Simulation summary

crystal; space group; system; theory; result
W2Se3S; P3m1, no. 156; temperature: 300; r2SCAN+rVV10; c-axis phonon thermal conductivity κph at T = 300 K (Boltzmann transport equation, r²SCAN meta-GGA) 1.93 W/m-K
KHTe; Pbca, no. 61; -; a calculation of effective masses (r2SCAN on HSE06+D3's structure, without spin-orbit coupling); "electron density-of-states effective mass 1.27 m_e; hole density-of-states effective mass 1.49 m_e; average effective mass of holes 1.43 m_e; minimum interband spacing to the next-higher band over near-edge electron states 0.00 eV; minimum directional electron effective mass 0.58 m_e; largest principal value of the conduction-band effective mass tensor 2.37 m_e"
molybdenum trifluoride (MoF3); P6_322, no. 182; -; r2SCAN+U; total magnetic moment per atom 0.00 Bohr magnetons per atom
Ho3AsSeS; P6_3mc, no. 186; -; r2SCAN+rVV10; volume per atom 22.4 Å³/atom